Calculated properties

compound & space group & theory & remark & maximum zone-center phonon frequency (no LO-TO splitting) [cm⁻¹] \\
\hline
Ni$_4$RhTa & F-43m, no. 216 & DFT (r2SCAN) & without LO-TO splitting & 433 \\